First-principles data

ScZn₃ in Pm3̄m; LDA; density of states within about 0.2 eV of the Fermi energy 0.824 states/eV per atom; mean Fermi speed 4.854 10⁵ m/s
TaNi3 in Pm-3m; rev-vdW-DF2; heat of formation -0.20 eV atom⁻¹